First-principles data

With HSE, we obtain for hexagonal Sc3BeC2H2F (P6_3mc) a calculated E_g (direct) of 1.70 eV.
With HSE, we obtain for monoclinic Cu1 F8 Ni1 (P2/c) a calculated E_g (direct) of 1.57 eV.
With r2SCAN+U, we obtain for orthorhombic Cr1 Nb1 O6 Y1 (Pmn2_1) a calculated E_g (direct) of 0.45 eV.
In experiments on V3O5 (semiconducting low-temperature phase, P2/c), the optical gap is 0.62 eV (single crystal, 296 K, direct-transition plot, approximate, reflectance). Calculations on monoclinic trivanadium pentoxide (Cc) with r2SCAN+U yield a calculated E_g (direct) of 0.89 eV.